With r²SCAN, we obtain for Mo substituting for Hf (12-fold site) in Hf5Te4 (space group I4/m) (10% Mo) a mean density of states in a window of roughly ±0.4 eV centred on E_F of 0.458 states/eV per atom.

Calculations on V4Pd4Ag3Au (space group C2) with GGA-PBEsol (remark: doubtful) yield a mean density of states in a window of roughly ±0.4 eV centred on E_F of 0.826 states/eV per atom, a maximum local spin moment of 0.858 μB and a mixing enthalpy with respect to C2/c VPdAu and C2/c VPdAg of -4.224 meV per atom.

Calculations on Li at the Au position (7-fold site) in Au3Sn2Sb2 (space group No. 12) (1 in 12) with r²SCAN yield a mean density of states in a window of roughly ±0.4 eV centred on E_F of 0.402 states/eV per atom.

With r²SCAN, we obtain for Ti10Sn7 (space group No. 162) a mean density of states in a window of roughly ±0.4 eV centred on E_F of 0.824 states/eV per atom.

With r²SCAN, we obtain for a neutral N antisite on the Zn site in Mn6ZnGeN2 (space group No. 123) (40-atom cell) (remark: doubtful: the cell's symmetry or starting geometry may have kept it from a lower structure) a mean density of states in a window of roughly ±0.4 eV centred on E_F of 0.584 states/eV per atom, a spin polarization ratio near the Fermi energy of -38.34 % and a net spin magnetic moment per cell of 81.46 μB.

Calculations on Ba5Sn2Bi (space group No. 140) with optPBE-vdW yield a mean density of states in a window of roughly ±0.4 eV centred on E_F of 0.534 states/eV per atom.

Calculations on TiNbCAs (space group P-3m1) with HSE yield a mean density of states in a window of roughly ±0.4 eV centred on E_F of 0.216 states/eV per atom.

With MS-PBEl, we obtain for Mg substituting for Zn in NiZnAs (space group F-43m) (1 in 8) a mean density of states in a window of roughly ±0.4 eV centred on E_F of 0.424 states/eV per atom.

With HSE, we obtain for Al substituting for Zn (next to 2 Ga and 1 Zn) in Ba3Zn4Ga2 (space group C2/m) (1 in 12) a mean density of states in a window of roughly ±0.4 eV centred on E_F of 0.631 states/eV per atom.

Calculations on a neutral N-site vacancy in La2RhNiB2N2 (space group No. 115) (32-atom cell) with GGA-PBEsol yield a mean density of states in a window of roughly ±0.4 eV centred on E_F of 0.337 states/eV per atom.

With GGA-PBEsol, we obtain for a neutral Sm-site vacancy in SmBi2O4Br (space group No. 123) (32-atom cell) a mean density of states in a window of roughly ±0.4 eV centred on E_F of 0.556 states/eV per atom, a spin polarization ratio near the Fermi energy of 85.81 %, a net spin magnetic moment per cell of 12 μB and a maximum local spin moment of 4.687 μB.

Calculations on Sr2Au3ZnGa4 (space group No. 115) with r²SCAN yield a mean density of states in a window of roughly ±0.4 eV centred on E_F of 0.426 states/eV per atom.

With TM, we obtain for a neutral Sb-site vacancy in FePd5Sb (space group No. 123) (28-atom cell) a mean density of states in a window of roughly ±0.4 eV centred on E_F of 0.640 states/eV per atom, a net spin magnetic moment per cell of 0.000 μB and a maximum local spin moment of 3.403 μB.

Calculations on Sn substituting for Bi (site 2 of 4) in La4Ni3Bi8 (space group P-4m2) (1 in 16) with r²SCAN yield a mean density of states in a window of roughly ±0.4 eV centred on E_F of 0.649 states/eV per atom.

With TASK, we obtain for ScNi5 (space group Cmmm) a mean density of states in a window of roughly ±0.4 eV centred on E_F of 0.914 states/eV per atom, a spin polarization ratio near the Fermi energy of -46.01 % and a maximum local spin moment of 0.444 μB.

With GGA-PBEsol, we obtain for Mn3Fe6Pt2Pd (space group No. 25) a mean density of states in a window of roughly ±0.4 eV centred on E_F of 0.997 states/eV per atom, a spin polarization ratio near the Fermi energy of 0.66 % and a maximum local spin moment of 3.248 μB.